Compound & Space group & System & Theory & Remark & Result \\
\hline
monoclinic PtSbSe3 & C2/m, #12 & with the lattice vectors of PtSbTe3 & vdW-DF2 & doubtful & density of states within about 0.2 eV of the Fermi energy 0.330 states/eV per atom \\
trigonal Ti2MoCN2 & P3m1, #156 & - & PET-MAD-S 1.6 (machine-learned potential) & without LO-TO splitting & highest Γ-point phonon frequency 628 cm-1 \\
hexagonal MnRhAs & P-62m, #189 & - & WC & doubtful: it includes the strain energy of another functional's geometry & enthalpy of formation -0.26 eV per atom \\
orthorhombic In2GaP3 & Imm2, #44 & - & PBEsol & without LO-TO splitting & highest Γ-point phonon frequency 361 cm-1 \\
calcite-type gallium borate & - & (0001) plane strained biaxially by -1.2% & PBEsol & - & effective mass of electrons 0.61 mₑ \\
orthorhombic NiCu & Cmmm, #65 & - & PBE & doubtful: it includes the strain energy of another functional's geometry & total energy with respect to the CuPt structure type 50.50 meV/atom \\
tetragonal CsRbOs4O12 & I-4m2, #119 & (001) plane strained biaxially by -3% & MACE-MPA-0 (machine-learned potential) & - & volume per atom 14.6 Å3/atom \\
tetragonal CaSrTi2O6 & P4/mmm, #123 & - & PBE & doubtful: it includes the strain energy of another functional's geometry & enthalpy of formation -3.12 eV per atom \\